{"formula": "Si–Ge bond oxidation in Si(GeH3)(OH)2-GeH3 (SiGe model cluster) by aqueous HO2⁻", "case": "extra explicit H2O: 6, etchant: 1 mol/L, reaction type: multistep oxidation", "xc": "ωB97M-V/C-PCM//B3LYP-D4", "remark": "this method missed its lab check; ωB97M-V's barriers for Ge and SiGe are far above those from measured etch rates", "Gibbs free energy barrier at 25 °C (largest rise from the reactants or any preceding minimum) [kJ mol⁻¹]": 30.1, "log10 of the Eyring rate constant per bond (s⁻¹) at 25 °C and 1 M etchant": 7.5}